When Sc6Mg2B8F (space group P3m1) is calculated with r2SCAN, the net magnetic moment μ is 0.00 μ_B/atom.
When Mn2Fe7Si3 (space group P3m1) is calculated with r2SCAN (remark: the magnetic order is undecided), the largest atom-resolved magnetic moment is 2.88 Bohr magnetons, the spontaneous magnetization is 1.15 T, the absolute spin polarisation at the Fermi level is 26 % and the magnetic energy difference ΔE = E_other − EFM (lowest-energy other order) is -26 meV per magnetic atom.
When Li2CdSiSe4 (space group P-421m) is calculated with HSE06, the computed minimum direct band gap is 3.14 eV and the computed energy gap including spin-orbit interaction is 2.96 eV.
We ran r2SCAN on the La3Ni2PtAl3(21-31) surface (space group P-62m) (no spin) and found that its surface energy σ is 1.18 J m⁻².
We ran HSE06+D3 on Ba2Sr2Cu2MgScO5TeSeF (space group P4/nmm) and found that its E_form is -2.59 eV per atom.
When Cd5Ga6O14 (space group Cmc21) is calculated with HSE06, the computed electronic band gap is 2.77 eV.
We ran r2SCAN on Na2Si2O5 (sodium disilicate) (space group Cmme) and found that its E_form is -2.69 eV per atom. Experimentally, Na2Si2O5 (phase not stated) has a formation enthalpy of -589.8 kcal/mol.
When PbMg3Zn20O24 (space group R3) is calculated with HSE06, the net magnetic moment μ is 0.00 μ_B/atom.
When Pt2Zn (space group P2/m) is calculated with r2SCAN, the net magnetic moment μ is 0.00 μ_B/atom.
We ran r2SCAN on Sr11CaSi4Se10 (space group P21/m) and found that its density is 4.08 g/cc, its energy relative to the most stable decomposition products is 41 meV/atom and its energy of cohesion is 4.42 eV per atom.
When Al on Ti's site in TiGeO4 (space group Cmmm) is calculated with the study of a defect (r²SCAN, against HSE06's band edges, with one trapped carrier's self-interaction removed), the E_f(defect) at EF = (EV + EC)/2 for the most favorable chemical potentials is 0.47 eV.
When cristobalite-type germania (space group P41212) is calculated with the study of doping limits (r²SCAN, against HSE06's band edges), the n-type doping limit (E_CBM − EF) is -0.29 eV.
When LuZnGaO4 (space group P2/m) is calculated with r2SCAN, the net magnetic moment μ is 0.00 μ_B/atom.
When the (10-17) surface of Ca2Th5N6Cl2F4 (space group R-3m) is calculated with r²SCAN+rVV10, the surface energy σ is 0.87 J m⁻².
We ran r²SCAN+rVV10 on HgAsO3I (space group P-1) and found that its computed electronic band gap is 1.61 eV.
When Ta12HgGa3SnC8 (space group P3m1) is calculated with r2SCAN, the bulk elastic modulus is 214 GPa.